First-principles data

Co₇Pt (space group Fm3̄m, #225), +3% biaxial strain in the (001) plane, other dimensions held; rMGGAC (remark: doubtful: the cells may be in different spin or electronic states, so their differences needn't come from the stated change); net spin moment: 1.73 μB/atom